Simulation summary

formula, symmetry, case, functional, remark, result
ScNbO4, C2/m, at 300 K, r2SCAN, -, lattice thermal conductivity (a) 7.6 W/(m K); lattice thermal conductivity (b) 14 W/(m K); lattice thermal conductivity (c) 6.6 W/(m K)
tetragonal BeHg3Se4, I-42m, n-type carriers, r2SCAN+SOC, "The undoped crystal's own electrons and holes change the coefficient by 10 μV/K or more up to 10¹⁸ per cm³ at 600 K and up to 10¹⁸ at 900 K, and the second set's often at heavier doping and lower temperature too. Those values hang on the gap, and on giving electrons and holes the same relaxation time. r2SCAN usually makes a gap too narrow. HSE06 gives these bands a gap of 0.71 eV", highest power factor over relaxation time (300 K) 0.73 ×10¹⁰ W/(m K² s); highest power factor over relaxation time (600 K) 2.2 ×10¹⁰ W/(m K² s); highest power factor over relaxation time (900 K) 4.2 ×10¹⁰ W/(m K² s)
cupric molybdate-III, -, at T = 600 K, r2SCAN, -, median speed (heat carriers along the best direction) 2.5 km/s; median lifetime (heat carriers along the best direction) 2.7 ps
rhombohedral NiZnLa2O6, R-3, -, r2SCAN+U, -, vibrational free energy (50 K) 59 meV/atom; vibrational free energy (100 K) 57 meV/atom; vibrational free energy (200 K) 46 meV/atom; vibrational free energy (298 K) 28 meV/atom; vibrational free energy (600 K) -66 meV/atom; vibrational free energy (1000 K) -247 meV/atom